First-principles data

## CuDy2SrO5 (space group Pnma, no. 62)
r2SCAN+U results
total magnetization excluding 4f moments: 0.00 μB per formula unit